Computed values

When a substitutional tungsten impurity at the titanium site (W(Ti)) in scandium titanium tantalum nitride (Sc3Ti2TaN6) [C2/m, monoclinic] (1 of 6 replaced) is calculated with r²SCAN, the substitution energy is 3.45 eV.
We ran LDA on a substitutional silicon impurity at the selenium site (Si(Se)) (site 2 of 2) in NbSe2 (niobium diselenide) [P63/mmc, hexagonal] (1 of 32 replaced) and found that its density of states within about 0.4 eV of the Fermi level is 0.583 states/eV per atom.
When a (100)-oriented Pd2CaSiP surface [I4mm, tetragonal] (6.2 Å thick layer) is calculated with HSE (remark: doubtful: it includes the strain energy of another functional's geometry), the surface energy is 1.13 J/m2.
We ran AM05 on Ba2SiSe3S2 [Cm, monoclinic] and found that its calculated band gap is 1.08 eV.
We ran SevenNet-0 (machine-learned potential) on the Mn-Fe-Co-Ni compound MnFe2Co3Ni4 [Pmm2, orthorhombic] and found that its volume is 10.8 Å³/atom.
When a (110)-oriented Heusler InCu2Mn surface (4.3 Å thick layer) is calculated with r2SCAN+rVV10, the density of states within about 0.2 eV of the Fermi level is 0.496 states/eV per atom, the spin polarisation near the Fermi level is -12.27 % and the largest spin moment on one atom is 4.290 μB.
We ran r2SCAN+D3(BJ)-ATM on P substituting for S (site 2 of 3) in Cd3Zn4S3Te4 [R3m] (1 in 9) (remark: doubtful: it includes the strain energy of another functional's geometry) and found that its substitution energy is 1.94 eV.
We ran PET-MAD-S 1.6 (machine-learned potential) on a substitutional tin impurity at the gallium site (Sn(Ga)) (14-fold site) in Sc-Ru-Ga compound ScRuGa3 [Pm-3m, cubic] (1 of 18 replaced) and found that its substitution energy is -0.08 eV.
We ran r²SCAN on a (010)-oriented surface of francium silver sulfide (FrAgS) [Cmcm, orthorhombic] (13.7 Å thick layer) and found that its calculated band gap is 1.75 eV.
We ran r²SCAN on a (100)-oriented surface of MgTiO3 (magnesium titanate) [P-1, triclinic] (5.0 Å thick layer) and found that its surface energy is 0.81 J/m2.
When hafnium tantalum vanadium carbide (HfTa3V4C8) [Pm, monoclinic] is calculated with r²SCAN, the density of states within about 0.4 eV of the Fermi level is 0.413 states/eV per atom.
When a neutral missing sulfur atom (V(S)) (3-fold site) in Bi4As2S3 [P-3m1, trigonal] (36-atom simulation cell, with respect to the elemental phases) is calculated with r2SCAN+D3(BJ), the formation energy is 1.80 eV.
We ran r²SCAN on a (110)-oriented surface of Zr-Co-Ni-Zn compound ZrCoNiZn [F-43m, cubic] (4.2 Å thick layer) and found that its calculated band gap is 0.00 eV.
When a (11-20)-oriented surface of lanthanum zinc silicide (LaZnSi) [P63/mmc, hexagonal] (4.2 Å thick layer) is calculated with BLYP (remark: doubtful: it includes the strain energy of another functional's geometry), the surface energy is 0.99 J/m2.
We ran OFR2 on HgGeSe [P3m1] and found that its density of states within about 0.4 eV of the Fermi level is 0.152 states/eV per atom.
When the Ni-Al compound NiAl2 [Immm, orthorhombic] is calculated with WC, the density of states within about 0.2 eV of the Fermi level is 0.272 states/eV per atom and the mean Fermi velocity is 7.537 10⁵ m/s.
When a neutral missing antimony atom (V(Sb)) (next to 1 Al and 3 Ga) in Al2Ga2AsSb3 [P3m1, trigonal] (32-atom simulation cell) is calculated with optPBE-vdW, the density of states within about 0.4 eV of the Fermi level is 0.109 states/eV per atom.
When the Ba-Pt-Ag compound Ba4PtAg2 [P-1, triclinic] is calculated with r²SCAN, the lattice constant a is 4.789 Å, the lattice constant b is 7.052 Å and the lattice constant c is 8.815 Å.
When a (110)-oriented surface of cesium manganese chloride (Cs2MnCl6) [Fm-3m, cubic] (14.3 Å thick layer) is calculated with vdW-DF2, the largest spin moment on one atom is 2.781 μB.
We ran GGA-PBEsol on TaNb2Al [P4/mmm] (remark: doubtful) and found that its mean Fermi velocity is 3.488 10⁵ m/s.
When a (001)-oriented Ti6CO2 surface [Pnnm, orthorhombic] (13.3 Å thick layer) is calculated with r2SCAN+D3(BJ)-ATM, the density of states within about 0.2 eV of the Fermi level is 0.672 states/eV per atom.
We ran r²SCAN on a (101) film of Rh-Zn compound Rh5Zn (~10 Å thick ({331} of the parent cubic lattice), outermost Rh replaced by Ir) and found that its work function is 4.96 eV.
We ran GGA-PBEsol on Cs4Tl4Te4SeS [P-1] (remark: doubtful: the cell and its end members may not have kept one structure) and found that its energy of mixing from Cs2Tl2Te2S and Cs2Tl2Te2Se in the C2/m structure is 1.176 meV/atom.
When the (001) surface of Sc3GeS2 [Immm] (16.7 Å film) is calculated with r²SCAN, the work function is 2.62 eV.